First-principles data

CHNH* → HCN* + H* on Al/Sc-terminated Al3Sc(111) by harmonic transition-state theory on r²SCAN+rVV10//rev-vdW-DF2 (remark: the same calculation in rev-vdW-DF2 missed its lab check on barriers) => log10 k_fwd (s⁻¹) at 200 °C 1.3, log10 k_fwd (s⁻¹) at 300 °C 3.4, log10 k_fwd (s⁻¹) at 400 °C 4.9, log10 of the reverse rate constant in s⁻¹ at 300 °C, per site at unit coverages 2.8